DFT results

SrCp2 adsorbed on α-cristobalite SiO2(101) with 4.9 single silanols per nm², molecular adsorption, coverage 0.61 nm⁻² by ωB97M-V//r2SCAN+rVV10 (remark: the same calculation in r2SCAN+rVV10 missed its lab check) → binding energy to the surface (negative if bound) -1.70 eV
C2H6 at the mono-H-terminated Si(110) surface, one H per topmost Si, molecular adsorption, coverage 0.80 nm⁻² by r2SCAN+rVV10 (remark: not checked against measurements) → binding energy to the surface (negative if bound) -0.17 eV